First-principles data

Q: What does r2SCAN+rVV10 give for an isolated slab with 5 metal-atom layers built from bulk P42/nmc ZrO2 in the (001) orientation (Miller indices referred to a 3.6 × 3.6 × 5.2 Å cell, clean surface) (remark: not checked against measurements)?
A: The surface energy γ (mean of both faces) is 1.64 J m⁻², the ΔE vs. bulk monoclinic (P21/c) is 590.3 meV per cation, the polymorph energy of the bulk from which the slab was cut, measured from the monoclinic (P21/c) bulk is 60.9 meV per cation and the size of the vacuum-level shift from one face to the other is 0.01 eV.